Computed values

Within optB88-vdW//rev-vdW-DF2, O atom transfer from adsorbed CH3N(CH3)CH2CH(CH2)O to the Al-terminated θ-CuAl2(001) surface, leaving CH3N(CH3)CH2CHCH2* (remark: the same calculation in rev-vdW-DF2 missed its lab check; the surface itself rearranges) is found to have a barrier height from the adsorbed reactant to the transition state of 0.32 eV.
Within r2SCAN+rVV10//rev-vdW-DF2, Nb(CH3)Cl(a) → NbCl(a) + CH3(a) at the Si-terminated NbSi2(10-12) surface (remark: the same calculation in rev-vdW-DF2 missed its lab check) is found to have a barrier height from the adsorbed reactant to the transition state of 0.68 eV.
Al(C2H5)3Cl* → Al(C2H5)3* + Cl* on Al/Co-terminated CoAl(110) was studied in r2SCAN+rVV10//rev-vdW-DF2 (remark: the same calculation in rev-vdW-DF2 missed its lab check; the slab's lower magnetic state isn't used), where its barrier height from the adsorbed reactant to the transition state equals 0.02 eV.
the bond-breaking step MoCl5* → MoCl4* + Cl* on oxygen-precovered molybdenum (110), 6.2 O nm⁻² (slab area 1.12 × 10⁻¹⁴ cm² per cell) was studied in rev-vdW-DF2 (remark: this method missed its lab check on clean surfaces' barriers; the layer rearranges into a higher form than its reference, and a lower one may exist; it may split as it lands; the saddle has no imaginary mode on a rigid slab), where its barrier height from the adsorbed reactant to the transition state equals 0.05 eV.